DFT results

Within DFT (r2SCAN), Brᵢ in cubic Al₂Au [Fm-3m] (lowest-energy site, Br coordinated by 4 Al and 1 Au, host Au pushed off lattice sites) is found to have a minimum Br-Al distance of 2.64 angstrom, a minimum Br-Au distance of 3.20 angstrom and a distance from Br to the nearest ideal Au lattice site (vacant) of 0.76 angstrom.